Computed values

At the transition-state theory on r²SCAN+rVV10 (no better than guessing on published processes) level, the initial uptake of PCl3 with no inhibitor on bare Si(100), with buckled dimers (p(2×2)) versus dried amorphous SiO2, with strained, exposed Si and 1.4 free OH per nm² (precursor at 10 Pa) (remark: this method missed its lab check on sticking probabilities; first steps on ideal surfaces, not a film's selectivity; one patch of a glass that a learned potential made; the limits are for a further step that takes 1 s or no time; the slab has a lower form; this approach missed its lab check on selectivity; uptake on bare Si may be too high) shows a lower limit of log10 of the uptake rate on bare Si over that on dried SiO2 (400 °C) of 4.2, a lower limit of log10 of the uptake rate on bare Si over that on dried SiO2 (500 °C) of 4.2, a lower limit of log10 of the uptake rate on bare Si over that on dried SiO2 (600 °C) of 4.2, a upper limit of log10 of the uptake rate on bare Si over that on dried SiO2 (400 °C) of 5.8, a upper limit of log10 of the uptake rate on bare Si over that on dried SiO2 (500 °C) of 7.3 and a upper limit of log10 of the uptake rate on bare Si over that on dried SiO2 (600 °C) of 8.4.